Ge(100)-(2×1), with one SH and one H on each dimer, and every SH on the same side of the row, band of the bend of SH bonded to Ge (2 modes per cell) at the reacting site before the step S-H* + MoO2Cl2 → S-MoO2Cl* + HCl, 1.3 nm² cell by r²SCAN+rVV10 -> harmonic vibrational frequency (intensity-weighted average) 731 cm^-1, harmonic wavenumber with deuterium substituted for hydrogen 532 cm^-1
clean Ru(0001), band of the Ru-C stretch of C bonded to O and Ru (one mode per cell) at the reacting site after the step CoCp(CO)2 → Co(C5H5)(CO)* + CO*, 1.0 nm² supercell by r²SCAN+rVV10 (remark: such values missed their lab check in r2SCAN+rVV10; the product may have lower forms) -> harmonic frequency 494 cm^-1, harmonic wavenumber with deuterium substituted for hydrogen 494 cm^-1
clean Mo(110), loss peak (mostly the antisymmetric C-H stretch of CH3 bonded to N) in the infrared difference spectrum (after less before, reacting groups only, field normal to the surface, 20 cm-1 line width) of the step NMe2* → MeN=CH2* + H* (earlier: NMe2 is adsorbed alone), 1.1 nm² supercell by r²SCAN+rVV10 (remark: such values missed their lab check in r2SCAN+rVV10; the product may have lower forms) -> harmonic frequency 3028 cm^-1
aminated monoclinic-phase HfO2(001) surface with 3.8 nm⁻² bridging NH2 plus 3.8 nm⁻² bridging OH, loss peak (mostly the scissor of NH2 bonded to two Hf) in the infrared difference spectrum (after less before, reacting groups only, field normal to the surface, 20 cm-1 line width) of the step N-H* + MoO2Cl2 → N-MoO2Cl* + HCl, 1.1 nm² supercell by r²SCAN+rVV10 (remark: such values missed their lab check in r2SCAN+rVV10; the product may have lower forms) -> harmonic frequency 1559 cm^-1